Sn7Se5Te2 (R-3m, No. 166) (shear strain of +6.75% between the [11-20] and [0001] directions) was studied in SevenNet-0 (machine-learned potential) (remark: without LO-TO splitting), where its maximum zone-center phonon frequency (no LO-TO splitting) equals 160 cm-1.

SrMgPO4F (C2/c, No. 15) was studied in SevenNet-0+D3(BJ) (machine-learned potential) (remark: without LO-TO splitting), where its maximum zone-center phonon frequency (no LO-TO splitting) equals 1013 cm-1.

Within PBEsol, Sc2HfNbO (P4/mmm, No. 123) (remark: without LO-TO splitting) is found to have a maximum zone-center phonon frequency (no LO-TO splitting) of 475 cm-1.

PtTe5 (P2/m) (+3.38% shear strain between [010] and [100]) was studied in r2SCAN (remark: without LO-TO splitting), where its maximum zone-center phonon frequency (no LO-TO splitting) equals 161 cm-1.

Within PBEsol, TiNbCoSi2 (I-4m2, No. 119) (at a pressure of 5 GPa) (remark: without LO-TO splitting) is found to have a maximum zone-center phonon frequency (no LO-TO splitting) of 579 cm-1.

Zr2AuCu (Cmmm, No. 65) was studied in PET-OMat-S (machine-learned potential) (remark: without LO-TO splitting), where its maximum zone-center phonon frequency (no LO-TO splitting) equals 211 cm-1.

Within PBEsol, KHfF5 (Immm, No. 71) (remark: without LO-TO splitting) is found to have a maximum zone-center phonon frequency (no LO-TO splitting) of 612 cm-1.

Within r2SCAN, CuBS2 (I-42d) (remark: without LO-TO splitting) is found to have a maximum zone-center phonon frequency (no LO-TO splitting) of 653 cm-1.